crystal & symmetry & functional & average volume per atom [Å3/atom] \\
\hline
InIr$_{2}$La$_{2}$ & P4/mbm, tetragonal & r2SCAN & 24 \\